Within LDA, Ti$_4$TaN$_4$ (I4/m, #87) is found to have an elastic shear modulus of 166 GPa and a Young's modulus E of 418 GPa.
NbV$_2$O$_6$ (P1, #1) was studied in r²SCAN+U, where its elastic shear modulus equals 73 GPa and its Young's modulus E equals 187 GPa.
Within r²SCAN+rVV10, NaLiTe (P4/nmm, #129) is found to have an elastic shear modulus of 16 GPa and a Young's modulus E of 41 GPa.
Fe3Ni4Ga (P4/mmm) was studied in r2SCAN, where its elastic shear modulus equals 81 GPa and its Young's modulus E equals 213 GPa.
Within r2SCAN, Lu$_3$AlO$_6$ (R$\bar{3}$, #148) is found to have an elastic shear modulus of 80 GPa and a Young's modulus E of 209 GPa.
Within r2SCAN, Sc$_2$Ti$_2$N$_3$ (C2/m, #12) is found to have an elastic shear modulus of 138 GPa and a Young's modulus E of 333 GPa.
Within r²SCAN+D4, HgAs2 (C2/m) is found to have an elastic shear modulus of 18 GPa and a Young's modulus E of 46 GPa.
CaLa$_2$WO$_7$ (P2$_1$/c, #14) was studied in r²SCAN+rVV10, where its elastic shear modulus equals 51 GPa and its Young's modulus E equals 131 GPa.
Ti$_2$NbSn (Cmcm, #63) was studied in r2SCAN, where its elastic shear modulus equals 61 GPa and its Young's modulus E equals 159 GPa.
triclinic cupric tungstate was studied in r²SCAN+U, where its elastic shear modulus equals 58 GPa and its Young's modulus E equals 151 GPa.
Within r2SCAN, CdP4 (P21/c) is found to have an elastic shear modulus of 32 GPa and a Young's modulus E of 83 GPa.
Ag$_2$CuSbTe$_4$ (I$\bar{4}$, #82) was studied in r2SCAN, where its elastic shear modulus equals 14 GPa and its Young's modulus E equals 39 GPa.